{"compound": "orthorhombic NbRu6Al5", "space_group": "Immm, no. 71", "system": "(001)-oriented surface, 6.4 Å thick", "method": "r²SCAN+SOC", "work function [eV]": 4.68}